Calculated properties

When the amorphous phase of In-Ga-Zn-O with 1:1:4 cation stoichiometry (quenched structure 1, no defects) is calculated with HSE06 ΔSCF on r2SCAN geometries (remark: such values missed their lab check; a learned potential made the glass), the mean O 1s − In 3d core-level binding energy difference minus that of crystalline In2O3 is 0.09 eV, the change in the average O 1s − Ga 2p binding energy difference relative to crystalline β-Ga2O3 is -0.17 eV and the mean O 1s − Zn 2p core-level binding energy difference minus that of crystalline ZnO is -0.35 eV.
When an a-InGaZnO4 model prepared by cooling at 270 K/ps (pristine) is calculated with r2SCAN ΔSCF (remark: such values missed their lab check; a learned potential made the glass), the change in the mean binding-energy difference O 1s less In 3d (relative to crystalline In2O3, highest of 8 quenched samples) is 0.21 eV, the sample-to-sample variation (1σ) of the shift in the average O 1s minus In 3d binding-energy separation for 8 quenched samples is 0.07 eV, the change in the mean binding-energy difference O 1s less Zn 2p (relative to crystalline ZnO, mean over 8 quenched samples) is -0.39 eV, the change in the mean binding-energy difference O 1s less Zn 2p (relative to crystalline ZnO, lowest of 8 quenched samples) is -0.64 eV, the change in the mean binding-energy difference O 1s less Zn 2p (relative to crystalline ZnO, highest of 8 quenched samples) is -0.31 eV and the sample-to-sample variation (1σ) of the shift in the average O 1s minus Zn 2p binding-energy separation for 8 quenched samples is 0.11 eV.
When the amorphous phase of In-Ga-Zn-O with 4:2:3 cation stoichiometry (quenched structure 2, no defects) is calculated with LAK ΔSCF on r2SCAN geometries (remark: such values missed their lab check; a learned potential made the glass), the mean O 1s − In 3d core-level binding energy difference minus that of crystalline In2O3 is 0.07 eV, the change in the average O 1s − Ga 2p binding energy difference relative to crystalline β-Ga2O3 is -0.35 eV and the mean O 1s − Zn 2p core-level binding energy difference minus that of crystalline ZnO is -0.35 eV.
We ran LAK ΔSCF on r2SCAN geometries on the amorphous phase of In-Ga-Zn-O with 3:1:1 cation stoichiometry (quenched structure 2, no defects) (remark: such values missed their lab check; a learned potential made the glass) and found that its mean O 1s − In 3d core-level binding energy difference minus that of crystalline In2O3 is -0.07 eV, its change in the average O 1s − Ga 2p binding energy difference relative to crystalline β-Ga2O3 is -0.43 eV and its mean O 1s − Zn 2p core-level binding energy difference minus that of crystalline ZnO is -0.47 eV.
When amorphous In-Ga-Zn oxide (In:Ga:Zn = 4:1:1) (defect-free) is calculated with r2SCAN ΔSCF (remark: such values missed their lab check; a learned potential made the glass), the change in the mean binding-energy difference O 1s less In 3d (relative to crystalline In2O3, highest of 4 quenched samples) is 0.13 eV, the sample-to-sample variation (1σ) of the shift in the average O 1s minus In 3d binding-energy separation for 4 quenched samples is 0.09 eV, the change in the mean binding-energy difference O 1s less Zn 2p (relative to crystalline ZnO, mean over 4 quenched samples) is -0.56 eV, the change in the mean binding-energy difference O 1s less Zn 2p (relative to crystalline ZnO, lowest of 4 quenched samples) is -0.69 eV, the change in the mean binding-energy difference O 1s less Zn 2p (relative to crystalline ZnO, highest of 4 quenched samples) is -0.48 eV and the sample-to-sample variation (1σ) of the shift in the average O 1s minus Zn 2p binding-energy separation for 4 quenched samples is 0.1 eV.
When amorphous In-Ga-Zn oxide (In:Ga:Zn = 3:1:2) (defect-free, quenched sample 2) is calculated with LAK ΔSCF on r2SCAN geometries (remark: such values missed their lab check; a learned potential made the glass), the mean O 1s − In 3d core-level binding energy difference minus that of crystalline In2O3 is -0.02 eV, the change in the average O 1s − Ga 2p binding energy difference relative to crystalline β-Ga2O3 is -0.47 eV and the mean O 1s − Zn 2p core-level binding energy difference minus that of crystalline ZnO is -0.32 eV.
We ran LAK ΔSCF on r2SCAN geometries on the amorphous phase of In-Ga-Zn-O with 1:3:6 cation stoichiometry (quenched structure 2, no defects) (remark: such values missed their lab check; a learned potential made the glass) and found that its mean O 1s − In 3d core-level binding energy difference minus that of crystalline In2O3 is 0.20 eV, its change in the average O 1s − Ga 2p binding energy difference relative to crystalline β-Ga2O3 is -0.13 eV and its mean O 1s − Zn 2p core-level binding energy difference minus that of crystalline ZnO is -0.26 eV.
We ran r2SCAN ΔSCF on a-In-Ga-O (cation ratio In:Ga = 1:2) (quenched structure 2, no defects) (remark: such values missed their lab check; a learned potential made the glass) and found that its mean O 1s − In 3d core-level binding energy difference minus that of crystalline In2O3 is 0.22 eV and its change in the average O 1s − Ga 2p binding energy difference relative to crystalline β-Ga2O3 is -0.23 eV.